DFT results

At the DD-r²SCAN level, N on O's site in HfO2 in Pca21 (on the O site with 3 Hf neighbours at a mean 2.10 Å, net spin 0 μB at charge +1 and 1 μB at charge 0) (remark: a lower electronic state was found; the carrier changes its orbital on the way; one vibration describes it poorly; such barriers missed their lab check, and real ones can be far lower) shows a classical hole-capture energy barrier from the crossing of the configuration-coordinate curves, initial charge 0 of 0.02 eV.